Computed values

Crystal	Symmetry	Case	Method	Result
Cd₄ZnO₅	R3m	-	r²SCAN+rVV10	net spin moment 0.0 Bohr magnetons per atom
Sc₄NiCuSi₆ (110) surface	Fmm2	non-spin-polarized	r2SCAN	surface energy γ 1.3 J/m2